Calculated properties

Task: estimate the RPBE at r²SCAN's lattice result for the O_i–C_i pair in elemental silicon-I (charge 0, Cs symmetry, local vibrational mode: the 2nd highest of 5).
Answer: harmonic mode frequency ω (64-site supercell, Brillouin zone sampled at one point) 832 cm-1

Q: What does PBEsol at r²SCAN's lattice give for the H_i–Ge_Si pair in alpha-quartz silicon dioxide (charge -1, C1 symmetry, local vibrational mode: the highest of 2, mainly a stretch of O-H) (remark: the structure may be metastable in r2SCAN; rough, as the stretch pulls hard on its neighbours)?
A: The mode frequency (harmonic) is 3029 cm-1.